First-principles data

Formula; Space group; Method; Formation enthalpy [eV atom⁻¹]
Ag6Zn; #166; DFT-r2SCAN; 0.02
AgFe2N3Sr2; #15; DFT-r2SCAN; -0.55
AlAuSc; #62; DFT-r2SCAN; -0.82
Cr2Se4Ti; #12; DFT-r2SCAN; -1.01
Ca2MgPd4Si3; #115; DFT-r2SCAN; -0.77
AuBa6Ga2N; #14; DFT-r2SCAN; -0.48
Sr2NiAuP2; P-6m2; DFT-r2SCAN; -0.96
Au2In2Sc3; #65; DFT-r2SCAN; -0.67
CoGa2Ta; #123; DFT-r2SCAN; -0.19
SrGdCuSe3; Pnma; r²SCAN+rVV10; -1.79
AsCe4Te3; #139; r²SCAN+rVV10; -1.69
AgBr6Tl2Y; #14; r²SCAN+rVV10; -1.33
Dy2Na3Te6Tm; #12; r²SCAN+rVV10; -1.56
La6O12Sb4Te3; #227; DFT-r2SCAN; -2.62
Br8CsFe2Rb; #2; r²SCAN+U+rVV10; -1.14
CrNi2; #139; DFT-r2SCAN; 0.01
Fe7O48P12Te; #1; r²SCAN+U; -1.89
Pt2Sn2Sr; #129; DFT-r2SCAN; -0.85
Te4Ti2Tl; #12; r²SCAN+rVV10; -0.72
PuSn2; #141; DFT-r2SCAN; -0.48
Li3RhPa2Se6; C2/m; DFT-r2SCAN; -1.40
NiPdRhV; #119; DFT-r2SCAN; -0.21
Br4Cl3FTl8; #12; r²SCAN+rVV10; -1.11
GaY3; #82; DFT-r2SCAN; -0.34